compound  system  method  remark  segregation energy relative to a substitutional site in bulk W (negative = favorable segregation) [eV]
W(Si) Σ3 (111)/[1-10] symmetric tilt grain boundary, bcc W host with Si at the boundary  energetically preferred interstitial position, 0.70 nm² of boundary area per solute atom  r2SCAN  this method missed its lab check  -1.65